DFT results

near-interface O vacancy with 2 N substituted for 2 O beside it, for amorphous Al2O3 on amorphous SiO2, within non-crystalline Al2O3, 1.2 Å from interface no. 1 by HISS (remark: one site in one model; shallow levels aren't counted; includes a wider rearrangement of the stack; a more oxidized form may be more stable) => equilibrium charge state for EF = E_VBM of a-Al2O3 3 e, charge state of lowest formation energy at the conduction band minimum of amorphous Al2O3 -4 e